First-principles data

HSE run on triclinic BaAg2SnSe3Te (P1), Hg at the Ag position (site 1 of 2), sublattice concentration 1/8 finished: calculated max. energy gap near EF = 0.341 eV, calculated occupied-unoccupied gap = 0.000 eV
r²SCAN run on tetragonal ordered Hg0.75Zn0.25Se (I-42m), neutral Se vacancy, 32-atom supercell finished: mean radial shift ⟨Δr⟩ of the defect's first neighbours (negative if inward) = -0.179 angstrom, max. displacement of host atoms = 2.000 angstrom
GGA-PBEsol run on rhombohedral CrMn3S6 (R-3), Pb at the Mn position (site 2 of 2), sublattice concentration 1/9 finished: substitutional energy = 3.1 eV
HSE run on M-fergusonite LuNbO4, Cd at the Lu position, sublattice concentration 1/4 (remark: doubtful: the cell isn't fully relaxed) finished: calculated max. energy gap near EF = 4.278 eV, calculated occupied-unoccupied gap = 0.469 eV, total spin moment ms of the cell = 1 μ_B, maximum spin magnetic moment on a single atom = 0.243 μ_B